Computed values

Crystal  Space group  Method  Result
CsMn4AsS3  Amm2  r²SCAN  ρ 3.44 g/cm^3; energy relative to competing phases 14 meV atom⁻¹; E_coh per atom 3.83 eV/atom
SrCa2TeO6  P-1  r²SCAN  theoretical band gap 3.66 eV